Mo3Be (Pm-3n): calculated and measured properties

Density. Calculations give 8.85 g/cm³ with r²SCAN+rVV10, 8.7 g/cm³ with DFT (PBE) and 8.79 g/cm³ with r2SCAN meta-GGA. Experiment gives 8.425 g/cm³ (X-ray density).